{"compound": "Cs₃RbTc₂O₈", "space_group": "C2/m", "method": "DFT-r2SCAN", "volume [Å^3/atom]": 22.3}